First-principles data

r2SCAN ΔSCF gives a Zn atom (neighbours O at 1.86 and 1.99 Å; H at 1.63 and 1.87 Å; nearest metal Zn at 2.84 Å; 1.63 Å from the defect) at an O vacancy holding two H (charge 0; as two H on metals; the missing O was bonded to 2 Ga and 1 Zn; nearest metals Zn at 1.7 Å, Ga at 2.0 Å, Ga at 2.7 Å, Zn at 2.8 Å and Zn at 3.5 Å) in amorphous InGaZnO4 of low density (5.24 g/cm³) (remark: not checked against measurements; a learned potential made the glass; includes a lasting rearrangement of the glass) an E_B(Zn 2p) − ⟨E_B(Zn 2p, defect-free film)⟩ of 0.67 eV.
r2SCAN ΔSCF gives a Zn atom (neighbours O at 1.99, 1.99 and 2.00 Å; H at 1.78 Å; nearest metal In at 3.10 Å; 1.78 Å from the defect) at an O vacancy holding one H (charge +1; as H on metal; the missing O was bonded to 1 In and 3 Zn; nearest metals In at 2.0 Å, Zn at 2.1 Å, Zn at 2.2 Å, Zn at 2.7 Å and Zn at 3.2 Å) in amorphous indium gallium zinc oxide with an atomic ratio of In:Ga:Zn = 3:1:1 (remark: not checked against measurements; a learned potential made the glass; without the cell's charged background, about 0.2 eV higher per unit of positive charge) an E_B(Zn 2p) − ⟨E_B(Zn 2p, defect-free film)⟩ of 0.59 eV.
r2SCAN ΔSCF gives a Zn atom (neighbours O at 1.90, 1.95, 1.97 and 2.10 Å; nearest metal Zn at 2.75 Å) in amorphous In-Ga-Zn oxide (In:Ga:Zn = 1:3:6) (defect-free, quenched sample 2) (remark: not checked against measurements; a learned potential made the glass) an E_B(Zn 2p) − ⟨E_B(Zn 2p, defect-free film)⟩ of 0.01 eV.
HSE06 ΔSCF on r2SCAN geometries gives a Zn atom (neighbours O at 1.98, 2.00 and 2.12 Å; H at 1.60 Å; nearest metal Ga at 2.85 Å; 1.6 Å from the defect) at an O vacancy holding one H (charge +1; as H on metal; the missing O was bonded to 2 In, 1 Ga and 1 Zn; nearest metals Zn at 1.9 Å, In at 2.2 Å, Ga at 2.4 Å, In at 2.6 Å and Zn at 3.1 Å) in amorphous indium gallium zinc oxide with an atomic ratio of In:Ga:Zn = 2:1:2 (remark: not checked against measurements; a learned potential made the glass; without the cell's charged background, about 0.2 eV higher per unit of positive charge) an E_B(Zn 2p) − ⟨E_B(Zn 2p, defect-free film)⟩ of 0.64 eV.
r2SCAN ΔSCF predicts that a Zn atom (with a share of the trapped electrons; neighbours O at 1.94 and 2.09 Å; nearest metal Zn at 2.36 Å; 2.7 Å from the defect) at interstitial H (charge -1; as a hydroxyl; nearest metals Zn at 2.4 Å, Ga at 2.4 Å, Zn at 2.4 Å, Zn at 2.7 Å and Zn at 2.7 Å) in amorphous Ga-Zn-O with Ga:Zn = 1:2 (remark: not checked against measurements; a learned potential made the glass; metals trap two of the electrons, and in HSE06 such forms are almost never as stable as charge +1; without the cell's charged background, about 0.2 eV higher per unit of positive charge) has an E_B(Zn 2p) − ⟨E_B(Zn 2p, defect-free film)⟩ of 0.20 eV.
r2SCAN ΔSCF predicts that a Zn atom (neighbours O at 1.85, 1.89 and 1.92 Å; nearest metal Zn at 2.77 Å; 2.44 Å from the defect) at an O vacancy (charge +2; the missing O was bonded to 1 In and 3 Zn; nearest metals Zn at 2.4 Å, Zn at 2.4 Å, Zn at 2.4 Å, In at 2.6 Å and Zn at 3.1 Å) in amorphous indium gallium zinc oxide with an atomic ratio of In:Ga:Zn = 1:1:4 (remark: not checked against measurements; a learned potential made the glass; includes a lasting rearrangement of the glass; without the cell's charged background, about 0.2 eV higher per unit of positive charge) has an E_B(Zn 2p) − ⟨E_B(Zn 2p, defect-free film)⟩ of 0.66 eV.
r2SCAN ΔSCF gives the nearest metal to an H on metal at an O vacancy holding one H (charge +1) in amorphous In-Ga-Zn oxide (In:Ga:Zn = 5:1:6) (remark: not checked against measurements; a learned potential made the glass; without the cell's charged background, about 0.2 eV higher per unit of positive charge; some sites include a lasting rearrangement of the glass) a Zn 2p binding energy minus its mean value in the defect-free film (averaged over 4 Zn sites) of 0.24 eV, a minimum Zn 2p core-level binding-energy shift over 4 Zn sites (relative to the Zn mean in the defect-free film) of 0.07 eV and a Zn 2p binding energy minus its mean over Zn atoms in the defect-free film, highest of 4 sites where the atom in question is Zn of 0.39 eV.
HSE06 ΔSCF on r2SCAN geometries predicts that a Zn atom (neighbours O at 1.97, 1.97 and 1.99 Å; H at 1.65 Å; nearest metal Zn at 2.78 Å; 1.65 Å from the defect) at an O vacancy holding one H (charge -1; as H on metal; the missing O was bonded to 1 In, 1 Ga and 2 Zn; nearest metals Zn at 1.9 Å, Zn at 1.9 Å, In at 2.5 Å, Ga at 2.9 Å and In at 3.4 Å) in amorphous indium gallium zinc oxide with an atomic ratio of In:Ga:Zn = 1:1:2 (remark: not checked against measurements; a learned potential made the glass; it may ionize in a larger cell; metals trap two of the electrons, and in HSE06 such forms are almost never as stable as charge +1; includes a lasting rearrangement of the glass; without the cell's charged background, about 0.2 eV higher per unit of positive charge) has an E_B(Zn 2p) − ⟨E_B(Zn 2p, defect-free film)⟩ of 0.49 eV.
HSE06 ΔSCF on r2SCAN geometries predicts that a F-for-O substitution in zinc oxide (charge +1, atom: Zn with 3 O at 1.92 to 1.93 Å and 1 F at 2.17 Å, 2.2 Å from the defect) (remark: such values missed their lab check, which had only other elements) has a Zn 2p core-level shift relative to the perfect crystal of 1.03 eV.
r2SCAN ΔSCF predicts that a Zn atom (neighbours O at 1.92, 1.97 and 2.31 Å; H at 1.57 Å; nearest metal Zn at 2.93 Å; 1.57 Å from the defect) at an O vacancy holding one H (charge -1; as H on metal; the missing O was bonded to 1 In, 1 Ga and 1 Zn; nearest metals Zn at 1.8 Å, In at 2.3 Å, Ga at 2.8 Å, Zn at 3.2 Å and Ga at 3.5 Å) in amorphous In-Ga-Zn oxide (In:Ga:Zn = 1:3:2) (remark: not checked against measurements; a learned potential made the glass; metals trap two of the electrons, and in HSE06 such forms are almost never as stable as charge +1; includes a lasting rearrangement of the glass; without the cell's charged background, about 0.2 eV higher per unit of positive charge) has an E_B(Zn 2p) − ⟨E_B(Zn 2p, defect-free film)⟩ of 0.20 eV.
r2SCAN ΔSCF gives a Zn atom (with a share of the trapped electrons; neighbours O at 1.98, 2.04 and 2.06 Å; nearest metal In at 2.61 Å; 3.67 Å from the defect) at an O vacancy holding one H (charge -1; as H on metal; the missing O was bonded to 3 In and 1 Zn; nearest metals In at 2.2 Å, In at 2.2 Å, Zn at 2.3 Å, In at 2.3 Å and Ga at 3.2 Å) in amorphous In-Ga-Zn oxide (In:Ga:Zn = 4:2:3) (remark: not checked against measurements; a learned potential made the glass; it may ionize in a larger cell; metals trap two of the electrons, and in HSE06 such forms are almost never as stable as charge +1; without the cell's charged background, about 0.2 eV higher per unit of positive charge) an E_B(Zn 2p) − ⟨E_B(Zn 2p, defect-free film)⟩ of -0.21 eV.
r2SCAN ΔSCF on HSE06 geometries gives a Zn atom (bonded to 4 O at 1.89 to 2.07 Å and 1 Zn at 2.70 Å; 3.2 Å from the defect's centre; 4.4 Å into the amorphous InGaZn4O7 from the interface) at C on O's site with added H (charge +3; 1.8 Å into the amorphous InGaZn4O7 from the interface) in a stack of amorphous Al2O3 on amorphous InGaZn4O7 (remark: atoms' shifts narrowly missed their lab check; one small model of the interface; includes a wider rearrangement of the stack; a lower structure may be missing) a Zn 2p core-level shift relative to the same atom in the defect-free structure of 1.13 eV.
LAK ΔSCF on r2SCAN geometries predicts that a Zn atom (neighbours O at 1.96, 1.96 and 2.08 Å; H at 1.67 Å; nearest metal Zn at 2.76 Å; 1.67 Å from the defect) at an O vacancy holding two H (charge +2; as one H on metal and a hydroxyl; the missing O was bonded to 1 In and 3 Zn; nearest metals Zn at 2.0 Å, Zn at 2.3 Å, Zn at 2.4 Å, In at 2.4 Å and Zn at 3.2 Å) in amorphous In-Zn oxide (In:Zn = 1:3) (remark: not checked against measurements; a learned potential made the glass; without the cell's charged background, about 0.2 eV higher per unit of positive charge) has an E_B(Zn 2p) − ⟨E_B(Zn 2p, defect-free film)⟩ of 0.47 eV.
PBEsol ΔSCF on r2SCAN geometries predicts that the Zn–vacancy complex (Zn_Al–Vac_N) in aluminum nitride (charge 0, atom: Zn with 3 N at 2.02 Å, part of the defect) (remark: such values missed their lab check, which had only other elements) has a Zn 2p binding energy minus that of zinc substituting for aluminum in charge state -1 of 0.94 eV.
r2SCAN ΔSCF gives the metal atom (of those within 4 Å) whose 1s level changes most at interstitial H (charge +1) in amorphous indium gallium zinc oxide with an atomic ratio of In:Ga:Zn = 2:1:1 (remark: not checked against measurements; a learned potential made the glass; without the cell's charged background, about 0.2 eV higher per unit of positive charge; some sites aren't minima in HSE06; some sites include a lasting rearrangement of the glass) a Zn 2p binding energy minus its mean value in the defect-free film (averaged over 6 Zn sites) of 0.28 eV, a minimum Zn 2p core-level binding-energy shift over 6 Zn sites (relative to the Zn mean in the defect-free film) of 0.09 eV and a Zn 2p binding energy minus its mean over Zn atoms in the defect-free film, highest of 6 sites where the atom in question is Zn of 0.67 eV.
LAK ΔSCF on r2SCAN geometries gives a Zn atom (with a share of the trapped electrons; neighbours O at 1.92 and 2.00 Å; nearest metal Ga at 2.34 Å; 4.21 Å from the defect) at an O vacancy holding one H (charge -1; as H on metal; the missing O was bonded to 2 Ga and 1 Zn; nearest metals Ga at 1.7 Å, Zn at 1.8 Å, Ga at 2.5 Å, Zn at 3.1 Å and Zn at 3.3 Å) in amorphous Ga-Zn-O with Ga:Zn = 1:5 (remark: not checked against measurements; a learned potential made the glass; metals trap two of the electrons, and in HSE06 such forms are almost never as stable as charge +1; without the cell's charged background, about 0.2 eV higher per unit of positive charge) an E_B(Zn 2p) − ⟨E_B(Zn 2p, defect-free film)⟩ of 0.59 eV.
r2SCAN ΔSCF on HSE06 geometries gives a Zn atom (bonded to 4 O at 1.93 to 2.07 Å; 6.7 Å into the amorphous InGa3Zn2O8 from the interface) in a stack of a-HfO2/a-InGa3Zn2O8 stack (remark: atoms' shifts narrowly missed their lab check; one small model of the interface) a Zn 2p chemical shift from the average binding energy in the bulk-like region of the amorphous InGa3Zn2O8 of 0.03 eV.
HSE06 ΔSCF on r2SCAN geometries predicts that the nearest metal to an H on metal at an O vacancy holding one H (charge -1; with two electrons trapped on metals) in amorphous In-Zn oxide (In:Zn = 1:5) (remark: not checked against measurements; a learned potential made the glass; without the cell's charged background, about 0.2 eV higher per unit of positive charge; most sites may ionize in a larger cell; most sites are probably less stable than at charge +1) has a Zn 2p binding energy minus its mean value in the defect-free film (averaged over 4 Zn sites) of 0.36 eV, a minimum Zn 2p core-level binding-energy shift over 4 Zn sites (relative to the Zn mean in the defect-free film) of -0.13 eV and a Zn 2p binding energy minus its mean over Zn atoms in the defect-free film, highest of 4 sites where the atom in question is Zn of 0.64 eV.
PBEsol ΔSCF on HSE06 geometries predicts that a Zn atom (bonded to 5 O at 1.92 to 2.23 Å; 0.3 Å into the amorphous InGaZnO4 from the interface) in a stack of amorphous HfO2 on amorphous InGaZnO4 (remark: atoms' shifts narrowly missed their lab check; one small model of the interface) has a Zn 2p chemical shift from the average binding energy in the bulk-like region of the amorphous InGaZnO4 of -0.35 eV, a Zn 2p BE shift due to initial-state effects, relative to the average BE inside the a-InGaZnO4 layer of -0.42 eV and a final-state screening component of the Zn 2p XPS shift from the mean line in the bulk-like region of the amorphous InGaZnO4 of 0.07 eV.